First-principles data

Task: estimate the DFT-PBEsol result for the (010) surface of Ag2Cr2SiS6 [C2/m] (5.1 Å film) (remark: not the ground state).
Answer: work function 4.9 eV

Q: What does GAM give for a (010) slab of Nb3Mo2Ru [Cmmm, #65] (d_slab = 20.2 Å)?
A: The work function is 4.2 eV.

Task: estimate the rVV10 result for the (110) surface of Ru2AlSi [P4/mmm] (8.3 Å film).
Answer: work function 5.0 eV

Task: estimate the DFT-PBEsol result for a (100) thin film of FeIr2Rh (thickness ≈ 8 Å, indexed as {110} in the underlying tetragonal cell, Co substituted for the outermost Fe).
Answer: work function 5.3 eV

Task: estimate the AM05 result for the (10-10) surface of YPd2Si [P63/mmc] (11.0 Å film).
Answer: work function 3.1 eV

Q: What does DFT-r2SCAN give for the (001) surface of AgAl [P21/m] (6.6 Å film) (remark: doubtful)?
A: The work function is 4.3 eV.

Task: estimate the DFT-PBEsol result for a (11-20) slab of VPdS2 [P-6m2, #187] (d_slab = 4.6 Å).
Answer: work function 4.8 eV

Q: What does DFT-r2SCAN give for the (10-10) surface of LaPdSn [P-62m] (6.6 Å film)?
A: The work function is 2.7 eV.

Q: What does DFT-PBEsol give for a (100) slab of Ag4In5 [C2/m, #12] (d_slab = 10.0 Å)?
A: The work function is 4.1 eV.

Q: What does DFT-HSE06 give for the (110) surface of Y3Cu4Zn2 [C2/m] (7.8 Å film)?
A: The work function is 3.5 eV.

Q: What does PBEsol+U give for a (010) thin film of Zr2O (~8 Å thick, outermost Zr replaced by Sn)?
A: The work function is 4.2 eV.

Q: What does HISS give for the (100) surface of Lu2Au2In [P4/mbm] (11.6 Å film)?
A: The work function is 3.7 eV.